Q: What does r2SCAN molecular dynamics give for the recoil ejection of Sn from the surface of bare rutile SnO2(110) (kick along the outward normal to the Sn atom, which has 5 Sn-O bonds to the surface and lies 1.59 Å below the highest atom, 1.29 nm² cell at 0 K, one trajectory after a recoil of 16.08 eV)?
A: The Sn kinetic energy perpendicular to the surface at 89.61 fs is 4.22 eV, the Sn kinetic energy perpendicular to the surface at 110.61 fs is 3.12 eV and the Sn kinetic energy perpendicular to the surface at 134.61 fs is 2.57 eV.